Simulation summary

When tetragonal SrCa6Pb in P4/mmm is calculated with DFT-PBEsol (remark: doubtful: the k-mesh, or the interpolation on it, may be too coarse), the near-Fermi-level density of states (DOS, window half-width ≈ 0.2 eV) is 0.868 states/eV per atom.
We ran DFT-PBEsol on orthorhombic ZrTiGe2 in Pmma (-2% biaxial strain in the (001) plane) and found that its cell volume per atom is 16.9 Å³/atom.
We ran MEAM (force field) on gamma′-trinickel aluminide in Pm-3m (+2.4% uniaxial strain along [001]) and found that its E_strain is 3.160 meV atom⁻¹ and its uniaxial stress (+ tensile, − compressive) is 3.764 GPa.
We ran PBE+U on tetragonal LiCoMoO4 in P4_122 and found that its magnetic moment per atom is 0.29 μ_B/atom.
We ran DFT-PBE on orthorhombic HfTaNb2C4 in Cmmm and found that its formation enthalpy is -0.74 eV atom⁻¹.
When Ag2SiTeO6 in R3 (+3.6% biaxial strain in the (0001) plane, other dimensions held) is calculated with PBE+D3 (remark: doubtful: the gap is so narrow that the bands may be crossed or inverted), the theoretical smallest valence-to-conduction band gap at the same k-point is 0.135 eV.
When trigonal TaNbGe in P3m1 is calculated with DFT-PBE, the near-Fermi-level density of states (DOS, window half-width ≈ 0.2 eV) is 0.531 states/eV per atom, the mean Fermi velocity ⟨vF⟩ is 4.136 10⁵ m/s, the arithmetic mean of the Voigt and Reuss shear moduli is 34.26 GPa, the aggregate Young's modulus Y (VRH) is 95.76 GPa, the c11 is 192.7 GPa and the c12 is 120.0 GPa.
When trigonal Fe2Co3Ni in P3m1 is calculated with MACE-MPA-0 (machine-learned potential), the lowest optical-branch frequency at the BZ center (negative for an imaginary mode) is 59.54 cm⁻¹.
When rhombohedral Mg2Zn3O5 in R3m is calculated with PBEsol+D3, the cell volume per atom is 11.8 Å³/atom.
We ran PBE+D3(BJ) on trigonal MoSTe in P3m1 and found that its formation enthalpy is -0.57 eV atom⁻¹.
When rhombohedral GeBiSbTe4 in R-3m (-1% uniaxial strain along [1-100]) is calculated with r²SCAN+rVV10, the electron effective mass is 0.12 m0.
When trigonal Sn3S4Se2 in P3m1 is calculated with HSE06@PBE, the theoretical smallest valence-to-conduction band gap at the same k-point is 1.788 eV.
When trigonal MnFe2 in P-3m1 is calculated with DFT-PBE, the cell volume per atom is 10.5 Å³/atom.
When cubic TiGe in F-43m is calculated with DFT-HSE06, the theoretical VBM–CBM gap is 0.57 eV.
We ran DFT-PBE on AuBe5-type HfNi5 (-1.5% uniaxial strain along [110]) and found that its density is 10.60 g cm⁻³, its mean NN distance is 2.465 angstrom, its minimum first-shell distance around Ni is 2.309 angstrom, its distance from nickel to the furthest atom in its first coordination sphere is 2.902 angstrom and its mean ε_trans is 0.447 %.
We ran DFT-PBEsol on ZnSiN2 in P3m1 (+2.25% biaxial strain in the (0001) plane, other dimensions held) (remark: without LO-TO splitting) and found that its highest optical phonon frequency at Γ is 967 cm⁻¹.